Calculated properties

formula, case, method, remark, enthalpy change from the free reactants at 298 K [kJ/mol]
post-reaction complex for the gas-phase ligand metathesis WF₆ + In(CH₃)₃ → W(CH₃)F₅ + In(CH₃)₂F, multiplicity = 1, ωB97M-V//ωB97X-D3(BJ), not checked against measurements, -86.5
"silylation intermediate (IrCl(CO)₃ + Si₂Cl₆ → Ir(SiCl₃)(CO)₃ + SiCl₄, gas phase)", "singlet, Ir–Cl not yet broken, Ir–Si already formed, no other reacting bond present", PW6B95-D3(BJ)//ωB97X-D3(BJ), not checked against measurements, -105.8
reactant complex of the gas-phase protolysis Rh(C2H4)2(acac) + PH3 → Rh(C2H4)2(PH2) + Hacac, "singlet; Hacac: acetylacetone (enol), acac: acetylacetonate", PW6B95-D3(BJ)//ωB97X-D3(BJ), not checked against measurements, -33.0
encounter complex in the gas-phase protolytic reaction of Ti(NH₂)₃F with NH₃ yielding Ti(NH₂)₄ and HF, multiplicity = 1, PBE0-D3(BJ)//ωB97X-D3(BJ), not checked against measurements, -33.6
ligand-transfer intermediate in the gas-phase reaction WH(O)F₃ + BH₃ → WH₂(O)F₂ + BH₂F, "2S+1 = 1, both reactant-side and product-side bonds present", PBE0-D3(BJ)//ωB97X-D3(BJ) (ωB97X-V for some structures), not checked against measurements, -63.2
the reactant complex of the gas-phase silylation RuF5 + Si2Cl6 → Ru(SiCl3)F4 + SiCl3F, quartet, r²SCAN-D4//ωB97X-D3(BJ), not checked against measurements, -79.7
Rh(Me-amd)(CO)₂·HI reactant complex preceding gas-phase oxidative addition to give RhH(Me-amd)I(CO)₂, "singlet; Me-amd: N,N'-dimethylacetamidinate", ωB97M-V//ωB97X-D3(BJ), not checked against measurements, -29.4
pre-reaction complex of the gas-phase ligand exchange TaH₂F₃ + SiH₄ → TaH₃F₂ + SiH₃F, multiplicity = 1, ωB97M-V//ωB97X-D3(BJ), not checked against measurements, -28.5
the reactant complex of the gas-phase oxidative addition Ru(acac)2(CO) + SiH2Cl2 → RuH(SiHCl2)(acac)2(CO), singlet; acac: acetylacetonate, PBE0-D3(BJ)//ωB97X-D3(BJ), not checked against measurements, -42.3
encounter complex in the gas-phase protolytic reaction of AlH(CH₃)F with HF yielding AlHF₂ and CH₄, multiplicity = 1, ωB97M-V//ωB97X-D3(BJ), not checked against measurements, -48.9
reactant complex of the gas-phase ligand exchange Ru(acac)2(CO)2 + AlH3 → RuH(acac)(CO)2 + AlH2(acac), singlet; acac: acetylacetonate, ωB97M-V//ωB97X-D3(BJ), not checked against measurements, -103.6
pre-reactive complex in the gas-phase reaction of Ti(CH₃)Cl₃ with HN(CH₃)₂ forming Ti(N(CH₃)₂)(CH₃)Cl₂ and HCl, multiplicity = 1, PBE0-D3(BJ)//ωB97X-D3(BJ), not checked against measurements, -70.5
the reactant complex of the gas-phase protolysis Rh(CH2CHCH2)(CO)2 + PH3 → Rh(PH2)(CO)2 + CH3CHCH2, singlet, r²SCAN-D4//ωB97X-D3(BJ), not checked against measurements, -48.8
pre-reaction complex of the gas-phase ligand exchange RuF₅ + Al(CH₃)₂Cl → RuClF₄ + Al(CH₃)₂F, quartet state, PW6B95-D3(BJ)//ωB97X-D3(BJ), not checked against measurements, -162.8
post-reaction complex for the gas-phase ligand metathesis MoH(O)₂Cl + AlH₃ → MoH₂(O)₂ + AlH₂Cl, multiplicity = 1, PW6B95-D3(BJ)//ωB97X-D3(BJ), not checked against measurements, -177.7
gas-phase product complex Re(CH₃N(CH₃)NH)F₅·HF from the protonolysis ReF₆ + (CH₃)₂NNH₂, doublet state, PBE0-D3(BJ)//ωB97X-D3(BJ), not checked against measurements; strong spin-orbit coupling is left out, -137.0
intermediate complex on the reactant side of the transition state for the gas-phase insertion MoCl₄ + SiHCl → Mo(SiHCl₂)Cl₃, triplet spin state, ωB97M-V//ωB97X-D3(BJ), not checked against measurements, -81.8
product complex of the gas-phase protolysis Rh(MeCp)(chd) + HBr → Rh(chd)Br + MeCpH, "singlet; MeCpH: 1-methylcyclopentadiene, chd: 1,3-cyclohexadiene", PW6B95-D3(BJ)//ωB97X-D3(BJ), not checked against measurements, -33.5
reactant complex of the gas-phase abstraction Co(Me-amd)2 + OH → Co(CH3NC(CH3)NCH2)(Me-amd) + H2O, "triplet; Me-amd: N,N'-dimethylacetamidinate", r²SCAN-D4//ωB97X-D3(BJ) (ωB97X-V for some structures), not checked against measurements, -242.7
encounter complex in the gas-phase protolytic reaction of Ga(C₂H₅)₂Cl with HCl yielding Ga(C₂H₅)Cl₂ and C₂H₆, multiplicity = 1, PW6B95-D3(BJ)//ωB97X-D3(BJ), not checked against measurements, -25.3
"silylation intermediate (IrCl(CO)₃ + SiHCl₃ → Ir(SiCl₃)(CO)₃ + HCl, gas phase)", "singlet, Ir–Cl not yet broken, Ir–Si already formed, no other reacting bond present", r²SCAN-D4//ωB97X-D3(BJ), not checked against measurements, -67.1
reactant complex of the gas-phase ligand exchange TaCp(CO)4 + AlH3 → TaH(CO)4 + AlH2Cp, multiplicity = 1, PW6B95-D3(BJ)//ωB97X-D3(BJ), not checked against measurements, -41.1
product complex of the gas-phase ligand exchange Nb((CH3)3CN)(N(CH3)2)3 + SiH2I2 → Nb((CH3)3CN)(N(CH3)2)2I + SiH2IN(CH3)2, multiplicity = 1, PBE0-D3(BJ)//ωB97X-D3(BJ), not checked against measurements, -158.7
pre-reaction complex of the gas-phase ligand exchange Hf(CH₃O)(CH₃)₃ + Al(CH₃)₃ → Hf(CH₃)₄ + Al(CH₃O)(CH₃)₂, multiplicity = 1, r²SCAN-D4//ωB97X-D3(BJ), not checked against measurements, -80.9